Computed values

Within CCSD(T)//ωB97X-D3(BJ), the gas-phase ion-pair formation e⁻ + PPhCl2 → PPhCl⁺ + Cl⁻ + e⁻ (remark: not checked against measurements) is found to have a thermochemical threshold energy at 0 K of 7.21 eV.

the gas-phase ion-pair formation e⁻ + SiEt(NMe2) → SiEt⁻ + NMe2⁺ (rearranged) + e⁻ was studied in r2SCAN-D4//ωB97X-D3(BJ) (remark: not checked against measurements), where its thermochemical threshold energy at 0 K equals 8.68 eV.

Within PBE0-D3(BJ)//ωB97X-D3(BJ), the gas-phase dissociative ionization e⁻ + Zr(NMe2)2(OH)2 → Zr(NMe2)(OH)2 + NMe2⁺ (rearranged) + 2 e⁻ (remark: not checked against measurements) is found to have a thermochemical threshold energy at 0 K of 9.41 eV.

Within ωB97M-V//ωB97X-D3(BJ), the gas-phase dissociative ionization e⁻ + V(vinyl)4 → V(vinyl)3⁺ (rearranged) + C2H3 + 2 e⁻ (remark: not checked against measurements) is found to have a thermochemical threshold energy at 0 K of 8.70 eV.

Within B2GP-PLYP-D3(BJ)//ωB97X-D3(BJ), the gas-phase dissociative ionization e⁻ + Si(OMe)3(Me-amd) → Si(OMe)2(Me-amd)⁺ + OCH3 + 2 e⁻ (Me-amd: N,N'-dimethylacetamidinato) (remark: not checked against measurements) is found to have a thermochemical threshold energy at 0 K of 8.97 eV.

Within PBE0-D3(BJ)//ωB97X-D3(BJ), the gas-phase dissociative electron attachment e⁻ + NiH(iPr-amd) → Ni(iPr-amd)⁻ (rearranged) + H (iPr-amd: N,N'-diisopropylacetamidinato) (remark: not checked against measurements; lacks the spin-orbit correction) is found to have a thermochemical threshold energy at 0 K of 2.11 eV.

the gas-phase dissociative electron attachment e⁻ + Ti(NMe2)3(OSiH3) → Ti(NMe2)2(OSiH3) + NMe2⁻ was studied in PBE0-D3(BJ)//ωB97X-D3(BJ) (remark: not checked against measurements), where its thermochemical threshold energy at 0 K equals 2.81 eV.

the gas-phase dissociative ionization e⁻ + Ge(NHMe)(NEtMe) → Ge(NHMe)⁺ + NEtMe + 2 e⁻ was studied in CCSD(T)//ωB97X-D3(BJ) (remark: not checked against measurements), where its thermochemical threshold energy at 0 K equals 9.77 eV.

the gas-phase dissociative ionization e⁻ + BH(NMe2) → BH + NMe2⁺ (rearranged) + 2 e⁻ was studied in B2GP-PLYP-D3(BJ)//ωB97X-D3(BJ) (remark: not checked against measurements), where its thermochemical threshold energy at 0 K equals 10.48 eV.

Within CCSD(T)//ωB97X-D3(BJ), neutral loss of CO on electron ionization of gaseous Fe(CO)<sub>3</sub>(PH<sub>3</sub>) (products: Fe(CO)<sub>2</sub>(PH<sub>3</sub>)⁺ + CO + 2 e⁻) (remark: not checked against measurements; some of this molecule's thresholds have a large triples correction; a ground state's spin is unsure; spin-contaminated) is found to have a thermochemical threshold energy at 0 K of 8.12 eV.

the gas-phase dissociative electron attachment e⁻ + TePhCl → TePh⁻ + Cl was studied in B2GP-PLYP-D3(BJ)//ωB97X-D3(BJ) (remark: not checked against measurements), where its thermochemical threshold energy at 0 K equals 0.49 eV.

Within B2GP-PLYP-D3(BJ)//ωB97X-D3(BJ), the gas-phase dissociative ionization e⁻ + GaMe2(iPr-amd) → GaMe(iPr-amd)⁺ + CH3 + 2 e⁻ (iPr-amd: N,N'-diisopropylacetamidinato) (remark: not checked against measurements) is found to have a thermochemical threshold energy at 0 K of 8.24 eV.

Within B2GP-PLYP-D3(BJ)//ωB97X-D3(BJ), the gas-phase dissociative electron attachment e⁻ + NbCl5(NCMe) → NbCl4(NCMe)⁻ (rearranged) + Cl (NCMe: acetonitrile) (remark: not checked against measurements; a ground state's spin is unsure) is found to have a thermochemical threshold energy at 0 K of 0.45 eV.

Within PBE0-D3(BJ)//ωB97X-D3(BJ), the gas-phase dissociative electron attachment e⁻ + S(NEt2)2 → S(NEt2)⁻ + NEt2 (remark: not checked against measurements) is found to have a thermochemical threshold energy at 0 K of 0.75 eV.

the gas-phase dissociative ionization e⁻ + SiF(NMe2)3 → SiF(NMe2)2 + NMe2⁺ (rearranged) + 2 e⁻ was studied in PBE0-D3(BJ)//ωB97X-D3(BJ) (remark: not checked against measurements), where its thermochemical threshold energy at 0 K equals 10.00 eV.

the gas-phase dissociative electron attachment e⁻ + Sc(NH2)(OEt)2 → Sc(OEt)2 + NH2⁻ was studied in CCSD(T)//ωB97X-D3(BJ) (remark: not checked against measurements), where its thermochemical threshold energy at 0 K equals 3.57 eV.